bare TiN(100), F atom (in F5Mo; bonded to Mo, and to Ti of the surface; one of 4 alike) of the adsorbed product of the step MoF6 → MoF5* + F*, coverage 0.86 per nm²; r2SCAN on r2SCAN+rVV10 geometries (remark: the program warned about the relaxation's electronic state; may be in another magnetic state; the product may have lower forms; may include a change of magnetic state); final-state partial charge on F from Bader analysis, including the charge of the core hole: -0.02 e; number of electrons gained by the adsorbate on core-hole formation from Bader analysis, which overestimates the charge transfer: 0.60
cubic CoAl (Pm-3m), suspended (110)-oriented film, 1.2 nm in thickness,, slab of 6 atomic layers, ordered Cl adlayer (8.9 atoms/nm²) on the top surface, 300 K, transport along [1-10]; r2SCAN on rescaled PBEsol geometries (remark: not checked against measurements; the adsorbed atoms are so close that they probably repel and overlap); width-normalised ballistic conductance for a chemical potential shift of -0.2 eV: 6.36 G₀/nm; width-normalised ballistic conductance for a chemical potential shift of -0.1 eV: 5.76 G₀/nm; width-normalised ballistic conductance for a chemical potential shift of +0.1 eV: 4.38 G₀/nm; width-normalised ballistic conductance for a chemical potential shift of +0.2 eV: 4.55 G₀/nm
amorphous SiO₂ with 4.1 OH/nm², tricarbonyl(trimethylenemethane)ruthenium adsorbed on a full inhibitor layer of (tert-butyl)(dimethylamino)dimethylsilane (bound by SiMe2(tBu)(NMe2) + H* → SiC6H15* + C2H7N; 2.1 per nm²), surface cell area 1.45 nm²; r2SCAN+rVV10 (remark: not checked against measurements; one patch of a glass that a learned potential made; the slab has a lower form); energy of molecular adsorption, with negative values meaning bound: -0.65 eV
adatom of Au on free-standing monolayer MoS2 (2H) under 2% biaxial compression; hybrid DFT (HSE06) (remark: such sites, shapes and spins missed their lab check); net spin polarization N_↑ − N_↓ in the +1 charge state: 0.0 μ_B; nearest-neighbor Au–S distance in charge state +1: 2.25 Å; vertical height of Au above the outermost atomic layer of the monolayer, charge state +1: 2.20 Å; Bader charge of Au for the defect in charge state +1: 0.37 e; net spin polarization N_↑ − N_↓ in the 0 charge state: 1 μ_B; nearest-neighbor Au–S distance in charge state 0: 2.39 Å
the reaction 3 MoO2Cl2(g) + 4 H2(g) → Mo(s) + 2 MoOCl3(g) + 4 H2O(g); ωB97M(2) with measured sublimation enthalpies (remark: the same calculation in ωB97M-V missed its lab check); reaction enthalpy at 298 K: -0.01 eV
monoclinic (P21/c) HfO2 with Ce on 12.5% of the cation sites, with the dopants filling adjacent cation planes in turn, normal to the polar phase's c axis, stress-free, Hf28Ce4O64 cell; DFT (PBEsol); minimum pseudocubic lattice parameter: 5.151 Å; pseudocubic lattice parameter bpc, with apc ≤ bpc ≤ cpc: 5.225 Å; length of the longest pseudocubic cell edge: 5.321 Å
C (Fd-3m), Al on C's site, charge 0, spin 1/2, about C3v symmetry; r2SCAN on HSE06 geometries; summed spin population Σρ(Al): 0.05 electrons; summed spin population Σρ(C): 0.95 electrons
bcc W, diffusion of the Sn_W-Vac_W complex, path: the lowest for long-range travel; DFT (r2SCAN) (remark: the same calculation in PBEsol missed its lab check); activation volume for migration (positive when the barrier increases with pressure): 1.0 Å3; minimum ∂Em/∂ε_biax over orientations, (110) plane, tensile strain positive: -90 meV/%; biaxial strain sensitivity of the activation energy for migration, (110) plane, tension positive, signed maximum over orientations: 68 meV/%; lower limit over orientations of the slope of hopping barrier versus tensile strain, uniaxial loading along [100]: -17 meV/%; largest (most positive) strain coefficient of the migration energy among orientations, under uniaxial tension along [100]: 7 meV/%